Simulation summary

DFT (PBEsol) run on F diffusion along the coincidence interface of Mo(110) with Si-terminated 3C-SiC(111), 6:5 lattice match, 19.5° rotation, strains of 2.3% and 0.2% in SiC (remark: the same calculation in r2SCAN missed its lab check; an idealized interface) finished: segregation energy, E_seg, with respect to the most stable bulk site in Mo (negative for attraction) = -2.37 eV
DFT (PBEsol) run on tungsten diffusion along the [-111]-tilt Σ13 (431) symmetric grain boundary in bcc Mo (remark: the same calculation in r2SCAN missed its lab check) finished: segregation energy, E_seg, with respect to the most stable bulk site in Mo (negative for attraction) = 0.01 eV
DFT (r2SCAN) run on interfacial diffusion of W at the Mo(110)/β-Si3N4(0001) coincidence interface, 15:2 lattice match, 19.5° rotation, strains of 3.6% and 1.5% in Si3N4 (remark: this method missed its lab check; an idealized interface) finished: segregation energy, E_seg, with respect to the most stable bulk site in Mo (negative for attraction) = -0.02 eV